Simulation summary

With r2SCAN molecular dynamics, we obtain for one impact of a neutral 5 eV Cl atom on amorphous SiO2 with 1.4 free OH per nm² (incident along the normal, on a line that passes 0.34 Å from O 0.6 Å below the top and 1.46 Å from Si 1.2 Å below the top, slab at 0 K) (remark: not checked against measurements; one trajectory, not a mean; a learned potential made the glass) a relaxed depth of the retained Cl below the topmost host atom (negative if above) of -0.4 Å, a number of the slab's bonds left broken between the atoms that remain, after relaxing of 1 and a post-relaxation number of new bonds between the remaining slab atoms of 0.00.